DFT results

freestanding (-111)-oriented monoclinic HfO2 (P21/c) thin film with a thickness of 6 cation layers, clean film with 2 In on the Hf sublattice and 1 O vacancy per cell (A = 44 Å²), In in the second-outermost cation layer by r²SCAN+rVV10 (remark: not checked against measurements) → average effective coordination number of In 5.9, ⟨d_bond⟩ of In 2.154 Å, average q_Bader(In) 1.96 e, closest In···In contact distance 3.26 Å, separation of the closest In–V_O pair 2.09 Å, change in bond vectors far from the dopant atoms (mean) 0.01 Å